DFT results

## Bi₄TeS₅ (Cm, no. 8), (010) surface
r2SCAN+rVV10 results
surface energy: 0.54 J/m2

## Ag₂CdSiTeS₃ (Cm, no. 8)
r²SCAN results
density: 4.98 g/cm³
energy above competing phases: 72 meV/atom
cohesive energy: 3.28 eV/atom

## Sr₂Ca₂Mg (I4/mmm, no. 139)
r2SCAN+rVV10 results
net magnetic moment: 0.00 μB/atom

## Cs3Au2 (Pnma), (001) surface
r²SCAN results
surface energy: 0.13 J/m2

## CaMg₄Cu₂ (P4₂/mnm, no. 136)
r²SCAN results
volume: 20.9 Å³/atom

## Na₉ScMo₆O₂₄ (R-3, no. 148), (01-12) surface
r²SCAN results
surface energy: 0.43 J/m2

## SrAl₂Ge₂ (P-3m1, no. 164), (10-11) surface
r²SCAN results
surface energy: 0.58 J/m2

## Mn₃Pd₅ (Cmmm, no. 65)
r²SCAN results
elongation of the equilibrium shape: 1.02
flatness of the equilibrium shape: 1
mean surface energy of the equilibrium shape: 1.64 J/m²
formation energy of a 5 nm particle: -0.285 eV per atom
sphericity of the equilibrium shape: 0.94

## MgAl₂Se₂S₂ (R-3m, no. 166), missing magnesium atom (V_Mg)
the study of a defect in DD-RSH-CAM (with r2SCAN+rVV10's lattice and size correction) results
defect's donor level by DD-RSH-CAM, below the conduction-band bottom: 2.85 eV
defect's acceptor level by DD-RSH-CAM, above the valence-band top: 1.97 eV
defect's deepest level by DD-RSH-CAM, from the nearer band edge: 1.97 eV

## AgCd₂AlSe₄ (I-42m, no. 121)
r2SCAN+rVV10 results
bulk modulus: 57 GPa

## BaPd3In2 (P6/mmm)
r²SCAN results
net magnetic moment: 0.00 μB/atom

## Cu₂ZnIn₂S₅ (Cm, no. 8), (010) surface, slab: large
the study of adsorption in HSE06 (starting from r2SCAN's structures) results
adsorption energy of S by HSE06: 0.49 eV

## Mg2CoGa3 (Cmcm)
r²SCAN results
density: 5.60 g/cm³
energy above competing phases: 27 meV/atom
cohesive energy: 2.95 eV/atom
states at Fermi level: 0.35 per eV per atom

## Ti₆Ge₅ (Ibam, no. 72)
r2SCAN, quasi-harmonic to first order results
thermal expansion along c at 300 K by r2SCAN: 15.8 10⁻⁶/K

## MgB₉N (R-3m, no. 166)
HSE results
calculated band gap: 2.37 eV

## Cu₂HgSnSe₃S (Cm, no. 8), (110) surface
r²SCAN results
surface energy: 0.37 J/m2